With DFT (r2SCAN), we obtain for an O atom (bonded to 2 In, 1 Ga and 1 Zn; 3.19 Å from the defect) at an O vacancy holding one H (charge +1; as H on metal; the missing O was bonded to 2 In and 2 Zn; nearest metals Zn at 1.7 Å, Zn at 2.0 Å, In at 2.1 Å, In at 3.0 Å and In at 3.5 Å) in melt-quenched amorphous InGaZnO4 (quench rate 270 K/ps) (remark: not checked against measurements; a learned potential made the glass; without the cell's charged background, about 0.2 eV higher per unit of positive charge; with the core hole its sign may differ) an O 1s binding energy shift in the initial-state approximation, relative to the O mean in the pristine film of 0.19 eV and a ΔE_B(O 1s, initial state) with respect to the same site in the defect-free cell of 0.30 eV.